compound & symmetry & functional & result \\
\hline
Sr2B2S5 & P1, triclinic & r²SCAN+rVV10 and r²SCAN & highest electromechanical coupling k² in the thickness-shear mode 3.2 %; maximum effective transverse piezoelectric coefficient e_31,f 0.23 C/m2; max. energy harvesting FoM 0.78 GPa \\
MgZn2MoN4 & I-42m, tetragonal & r2SCAN & highest longitudinal piezoelectric constant e 0.40 C/m2; max. longitudinal piezo coefficient d 2.3 pC/N; maximum shear piezoelectric coefficient d 6.4 pC/N; absolute value of the hydrostatic piezoelectric charge coefficient 0.0 pC/N; longitudinal piezoelectric g constant maximised over direction 19.8 mV m/N; highest thickness coupling coefficient k_t² 0.5 % \\